Computed values

compound	symmetry	case	functional	remark	result	measured
InAlPSb	Pmm2, #25	-3% isotropic strain within the (001) plane	r²SCAN	-	volume 26.4 Å³ per atom	-
Co2AlNi2	C2/m, #12	-	PBEsol	-	lowest optical phonon at the zone centre (negative if imaginary) 192.7 cm⁻¹	-
KNbS3	R-3	-	r2SCAN+D3(BJ)	-	volume 24.8 Å³ per atom	-
MgCa3O4	Cmmm, #65	-	HSE06	-	calculated smallest direct gap 5.645 eV	-
ordered BeS0.5Se0.5	I-42d, #122	-	PBEsol	-	bulk modulus 88 GPa	-
CdZnS2	P-4m2	+1.6% uniaxial strain along [001]	PBEsol	-	lowest optical phonon at the zone centre (negative if imaginary) 67.32 cm⁻¹	-
GdSnN	P4/nmm, #129	-	MACE-MPA-0 (machine-learned potential)	-	bulk modulus 31 GPa	-
wurtzite ZnSe	P63mc, #186	-4.5% (10-10) biaxial strain, out-of-plane dimension fixed	r²SCAN	-	static dielectric constant 8.4	unstrained ZnSe (F-43m): static permittivity = 9.1 (clamped)
CsIrO2	R-3m, #166	-	PBEsol	without LO-TO splitting	highest zone-center phonon frequency 521 cm⁻¹	-
Hf2Mn3Ir	R-3m, #166	-3% isotropic strain within the (11-20) plane	optPBE-vdW	not the ground state; doubtful	volume 14.6 Å³ per atom	-
TiNb2RuN4	P-3m1	on the lattice of TiMo2RuN4	r²SCAN	-	density of states within about 0.2 eV of the Fermi level 0.558 states/eV per atom	-
MgTiAgIn	P4mm, #99	-	HSE06	-	volume 19.1 Å³ per atom	-